DFT results

AgPt4CoRu2 (P4/mmm) was studied in DFT-PBEsol, where its shear sound speed (polycrystalline) equals 2.544 km s⁻¹ and its Debye temperature from elastic wave velocities equals 349.4 K.

Co6NiPd (Pm) (Pm order with 67% unlike pairs) was studied in SevenNet-0 (machine-learned potential), where its shear sound speed (polycrystalline) equals 2.631 km s⁻¹ and its Debye temperature from elastic wave velocities equals 390.6 K.

ZrHf2N (Cmmm) was studied in HSE12s, where its shear sound speed (polycrystalline) equals 2.790 km s⁻¹ and its Debye temperature from elastic wave velocities equals 354.1 K.

Within DFT-PBEsol, CaAs4 (P21/c) is found to have a shear sound speed (polycrystalline) of 1.869 km s⁻¹ and a Debye temperature from elastic wave velocities of 209.1 K.

Within DFT-PBEsol, Ni12Fe3Mn (P4/mmm) is found to have a shear sound speed (polycrystalline) of 3.514 km s⁻¹ and a Debye temperature from elastic wave velocities of 529.9 K.

Within hybrid DFT (HSE06), CoCaGe (Pnma) (external pressure of 6 GPa) is found to have a shear sound speed (polycrystalline) of 3.085 km s⁻¹ and a Debye temperature from elastic wave velocities of 405.2 K.

Ga2Cu2STe3 (Pc) (ordering with P1 symmetry, 42% of pairs unlike) was studied in MACE-MPA-0 (machine-learned potential), where its shear sound speed (polycrystalline) equals 2.024 km s⁻¹ and its Debye temperature from elastic wave velocities equals 227.5 K.

SnGaPt4Y4 (P4/mnc) was studied in PET-OMAD-S (machine-learned potential), where its shear sound speed (polycrystalline) equals 1.726 km s⁻¹ and its Debye temperature from elastic wave velocities equals 210.1 K.